First-principles data

| Crystal | Space group | System | Method | Lowest ω_opt(Γ) (< 0 if imaginary) [cm-1] |
|---|---|---|---|---|
| ZrSiC2 | R3m | +4.5% biaxial strain in the (0001) plane | PET-OMat-S (machine-learned potential) | 152.1 |